Calculated properties

GGA-PBE run on Fe₃Mo₃N (Fd3̄m) (remark: not the ground state) finished: density of states within about 0.4 eV of the Fermi energy = 1.034 states/eV per atom, electron spin polarization in an energy window around EF = 1.93 %, largest local spin magnetic moment μ_spin = 1.330 μB
LDA run on PdNi₃Si₄ (Pm), In_Si (site 4 of 4), 25% In substitution finished: density of states within about 0.4 eV of the Fermi energy = 0.289 states/eV per atom
revPBE run on NiPd₂IrGe₂ (P4/nmm), In_Pd (9-fold site), 25% In substitution finished: density of states within about 0.4 eV of the Fermi energy = 0.342 states/eV per atom
GGA-PBEsol run on W₄GeSi₇ (Amm2), In_Si (site 1 of 5), site fraction 1/21 finished: density of states within about 0.4 eV of the Fermi energy = 0.193 states/eV per atom
r²SCAN run on RuFeBi₂O₆ (R3) finished: density of states within about 0.4 eV of the Fermi energy = 0.489 states/eV per atom, electron spin polarization in an energy window around EF = -7.03 %, largest local spin magnetic moment μ_spin = 3.925 μB
GGA-PBE run on WMoTe4 (Pm) finished: density of states within about 0.4 eV of the Fermi energy = 0.335 states/eV per atom
GGA-PBE run on alpha-NiS (P63/mmc), (11-20) surface, 6.8 Å film finished: density of states within about 0.4 eV of the Fermi energy = 1.040 states/eV per atom
optB88-vdW run on Ag3Au5 (I4/mmm), neutral Au vacancy (next to 4 Ag and 8 Au), 32-atom cell finished: density of states within about 0.4 eV of the Fermi energy = 0.260 states/eV per atom